ZrTiMoCu in F-43m, substitutional chromium impurity at the titanium site, 1 out of 8 / BEEF-vdW (remark: doubtful: it includes the strain energy of another functional's geometry) / substitution energy 1.19 eV
Zr2N2O in I4/mmm, (100) surface, 6.0 Å film / HISS / computed smallest direct gap 4.101 eV
TeSe5(100) in C2, thickness t = 15.8 Å / HSE06@PBE / electron affinity 4.96 eV
HfNH in F-43m, (110) surface, 8.7 Å film / DFT-r2SCAN / computed smallest direct gap 1.992 eV
LaYCrN4 in P21/m / MACE-MPA-0 (machine-learned potential) / volume 14.6 Å³ per atom
MgSc4RuGa2 in R-3m, neutral Ga-on-Ru antisite, 32-atom cell / HISS / density of states within about 0.4 eV of the Fermi level 0.300 states/eV per atom
Mg3Au2Ag2(11-20) in R-3m, thickness t = 9.2 Å / DFT-HSE06 (remark: doubtful: it includes the strain energy of another functional's geometry) / surface energy 0.90 J/m²
cesium hexafluorostannate(IV) in P-3m1 / TPSS / volume 21.0 Å³ per atom
Ra2TeF2 in I4/mmm, As substituting for Te, 1 in 5 / DFT-r2SCAN (remark: doubtful: the cell's symmetry or starting geometry may have kept it from a lower structure) / mean distance from the doped site to its 20 nearest neighbours 4.103 Å
Ag2HgSnS2Te2 in C2, substitutional bismuth impurity at the sulfur site, 1 out of 8 / MACE-MPA-0 (machine-learned potential) / substitution energy 0.98 eV
V4Pd3 in P6/mmm / MACE-MPA-0 (machine-learned potential) / shear modulus (Hill average) 76.85 GPa / Young's modulus (Hill average) 200.3 GPa / elastic constant C11 331.6 GPa / elastic constant C12 123.9 GPa / elastic constant C13 87.55 GPa / elastic constant C33 276.6 GPa
Si6CGe5 in P1, neutral C-on-Ge antisite (site 3 of 3), 36-atom cell / DFT (LDA) / computed widest gap near the Fermi level 0.328 eV / computed gap between filled and empty levels 0.328 eV